Simulation summary

Compound & Space group & Case & Theory & Remark & Result & experimental value \\
\hline
AuGe2 & Fm-3m & (311) surface, 3.7 Å film & DFT-PBEsol & - & γ$_{surf}$ 0.84 J m⁻² & - \\
Sn$_2$SiGe$_3$ & P3m1 & neutral V$_\text{Ge}$ center (next to 1 Ge and 3 Sn), 24 atoms/cell & DFT-PBEsol & - & average outward displacement of the defect's nearest neighbors -0.357 angstrom; maximum host-atom displacement 0.376 angstrom & - \\
ordered In$_{0.5}$Al$_{1.5}$O$_3$ & R3 & Si$_\text{Al}$ center (site 1 of 3), 1-in-12 replacement & RPBE & - & calculated maximum gap around the Fermi energy 3.307 eV; calculated ε(lowest unoccupied) − ε(highest occupied) 0.000 eV & - \\
Zn & - & film, in (0001) orientation,, thickness ≈ 7 Å & PBEsol+SOC & - & density of states within about 0.2 eV of the Fermi energy 0.219 states/eV per atom & - \\
SrSbBr & Fdd2 & (100) surface, 6.2 Å film & DFT-PBEsol & doubtful: the cells may differ in a second way, such as a distortion that only some of them made, so their differences needn't come from the stated change & mean nearest-neighbor separation 2.911 angstrom; separation of the film's two opposite outermost atomic planes 4.104 angstrom; smallest interatomic separation 2.670 angstrom & - \\
PtSb$_2$ & P$\bar{3}$m1 & - & DFT-PBEsol & - & calculated energy gap 0.00 eV & PtSb2 (Pa-3): band gap = 0.11 eV (single crystal, thermal gap, resistivity) \\
Ru3RhAl4 & Im-3m & - & DFT (r2SCAN) & - & mass per unit volume 8.062 g/cc; mean nearest-neighbor separation 2.581 angstrom; lattice parameter a 5.960 angstrom; average nearest-neighbor distance around Rh (CN = 8) 2.581 angstrom; average nearest-neighbor distance around Ru (CN = 8) 2.581 angstrom & - \\
GeSc$_2$Se$_2$Te$_2$ & Imm2 & - & DFT-PBE & - & lattice parameter a 5.702 angstrom; unit-cell parameter b 5.786 angstrom; unit cell dimension c 11.35 angstrom; mass per unit volume 5.105 g/cc; mean nearest-neighbor separation 2.729 angstrom; smallest interatomic separation 2.662 angstrom & - \\
Pb$_3$CSe & P3m1 & - & rev-vdW-DF2 & - & mean atomic volume 25.4 Å³ per atom & - \\
ordered In$_{0.5}$Al$_{0.5}$Sb & R3m & (11$\bar{2}$0) slab, 6.8 Å thin film & HSE06@PBE & - & calculated minimum direct energy gap 0.883 eV & - \\
PbCsI$_2$Cl & P4/mmm & - & rSCAN & doubtful: it includes the strain energy of another functional's geometry & ΔE$_f$ -1.43 eV/atom & - \\
rock-salt ScN & Fm-3m & (001) surface, 4.5 Å film & DFT-PBEsol & - & EA 3.00 eV & - \\